ordered Ge$_{1.5}$Si$_{1.5}$N$_{4}$ in P$\bar{6}$ by PBEsol -> elastic constant C33 471.1 GPa, elastic constant C44 80.21 GPa, Poisson's ratio (Hill average) 0.299, Vickers hardness (empirical estimate) 14.77 GPa, longitudinal speed of sound in a polycrystal 8.878 km/s, transverse speed of sound in a polycrystal 4.756 km/s